DFT results

- HgKSbS<sub>3</sub> (C2/c), (111)-oriented surface, outermost layer S, subsurface Hg: r²SCAN+rVV10 surface energy 0.33 J/m²
- gadolinium ruthenium oxide Gd<sub>3</sub>RuO<sub>7</sub> (Cmcm), (001)-oriented surface, outermost layer half a layer of O, subsurface half a layer of GdRu, half a layer of O and Gd<sub>2</sub>O<sub>3</sub>: r2SCAN surface energy 1.32 J/m²
- Sr2ScAlSe5 (100) (Cmc21), top layer a half-occupied layer of Sr2ScAlSe5, then Sr2ScAlSe5: r²SCAN+rVV10 surface energy 0.89 J/m²
- Ba<sub>7</sub>TeSe<sub>5</sub> (Cmcm), (130)-oriented surface, outermost layer BaTe (out of BaTeSe<sub>2</sub>), subsurface 2 Ba, 2 Se (out of BaTeSe<sub>2</sub>) and 2 Ba: r²SCAN+rVV10 surface energy 0.46 J/m²